## tetragonal Mo-Pt-Ni compound Mo4PtNi3 (P4/mmm, tetragonal)
PET-OMat-S (machine-learned potential) results
arithmetic mean of the Voigt and Reuss shear moduli: 95.95 GPa
Hill-averaged Young's modulus: 252.3 GPa
C11: 291.6 GPa
C12: 208.4 GPa
C13: 188.1 GPa
C33: 290.6 GPa

## La2Cl3I3 (Amm2), -1.5% uniaxial strain along [100]
MACE-MPA-0+D3(BJ) (machine-learned potential) results
strain energy: 1.144 meV/atom
uniaxial normal stress (compression negative): -0.795 GPa

## rock-salt silicon carbide
PET-OMAD-S (machine-learned potential) results
total energy with respect to the P63mc structure: 658.1 meV/atom

## rhombohedral Pb2BiTaO6 (lead bismuth tantalum oxide) (R-3, rhombohedral)
PBE0@PBE results
calculated minimum direct band gap: 3.640 eV

## cubic Ag-In compound AgIn (Pm-3m, cubic)
r2SCAN+D3(BJ) results
cell volume per atom: 20.2 Å^3/atom

## tetragonal YHf2TaO8 (yttrium hafnium tantalum oxide) (I-4, tetragonal)
GGA-PBE results
orientationally averaged effective hole mass (harmonic average): 1.835 m_e

## trigonal In3GaSe4 (indium gallium selenide) (P3m1, trigonal)
SevenNet-l3i5+D3(BJ) (machine-learned potential) results
cell volume per atom: 28.5 Å^3/atom

## tetragonal V-Pd-Hg compound V3PdHg8 (P4/mmm, tetragonal)
optB86b-vdW results
net magnetic moment μ: 0.78 μB/atom

## trigonal Al2NP (P3m1, trigonal), +1% (0001) biaxial strain
RPBE+D3 results
strain energy: 1.907 meV/atom
average in-plane normal stress (+ tensile, − compressive): 2.183 GPa

## CuTlSe2 (I-42d), +1.5% biaxial strain in the (001) plane, other dimensions held
HSE results
calculated bandgap: 0.00 eV

## monoclinic GaScIn2N4 (gallium scandium indium nitride) (Cm, monoclinic)
LAK results
electron band mass: 0.17 m_e

## orthorhombic In2Al2AsSb3 (Pmm2, orthorhombic)
r²SCAN results
softest optical mode frequency at q = 0 (negative if unstable): 43.21 1/cm